DFT results

formula & symmetry & method & rigidity modulus [GPa] & E-modulus [GPa] & observed \\
\hline
Li2Mg2Hf3N6 & R-3m & r²SCAN & 137 & 325 & - \\
tetragonal ordered Zr$_{0.2}$Ti$_{0.8}$N & I4/m, No. 87 & PBEsol & 181 & 448 & - \\
Sr2IrTaO6 & P21/c & r²SCAN & 73 & 194 & - \\
tetragonal Cd9 Hg9 S16 Te4 Zn2 & P$\bar{4}$, No. 81 & r2SCAN+rVV10 & 16 & 44 & - \\
MoSeS & Pmma & r²SCAN & 27 & 65 & - \\
PtGa5Al3O14 & P1 & r²SCAN & 112 & 290 & - \\
orthorhombic Cu1 In1 Ni1 Pt1 & Pmmm, No. 47 & r²SCAN & 68 & 180 & - \\
trigonal Ir8 Li9 Pt2 Te20 & P$\bar{3}$m1, No. 164 & r2SCAN+rVV10 & 35 & 88 & - \\
Li12SiCl16 & I-43m & r²SCAN & 14 & 34 & - \\
cubic Al2 Li1 Ni1 & Fm$\bar{3}$m, No. 225 & r²SCAN & 81 & 197 & - \\
orthorhombic K2 Pd3 Se4 & Fmmm, No. 69 & r²SCAN & 8 & 23 & - \\
La3O3(O2)2 & C2/m & r²SCAN & 19 & 50 & - \\
tetragonal Ca2 Ir2 Mg1 & P4/mbm, No. 127 & r²SCAN & 35 & 91 & - \\
NiTi7O16 & P21/m & r2SCAN+U & 66 & 178 & - \\
Sc4O4N & R-3m & PBEsol & 84 & 217 & - \\
Ag2Mg2O3 & R-3m & r²SCAN & 53 & 141 & - \\
triclinic Ag12 Cd5 Ga1 Gd1 Se12 Sn5 Te12 & P1, No. 1 & r2SCAN+rVV10 & 13 & 35 & - \\
RhOs3Te8 & R-3 & r²SCAN & 88 & 214 & - \\
Pt3Ag2P & P4332 & PBEsol & 51 & 140 & - \\
Mg10Hg2B18O39 & P3m1 & r²SCAN & 85 & 219 & - \\
hexagonal Au & P6$_{3}$/mmc, No. 194 & r2SCAN+rVV10 & 18 & 51 & Au (Fm-3m): shear modulus = 27.9 GPa (polycrystal, cast block, average over directions, torsion); Au (fcc, Fm-3m): Young's modulus = 78 GPa \\
triclinic Ag5 Fe4 Ga3 Se12 & P1, No. 1 & r²SCAN & 16 & 44 & - \\
monoclinic S4 Te2 W3 & C2/c, No. 15 & r2SCAN+rVV10 & 33 & 80 & - \\
tetragonal Mg1 Nd2 Pd2 & P4/mbm, No. 127 & r²SCAN & 25 & 66 & - \\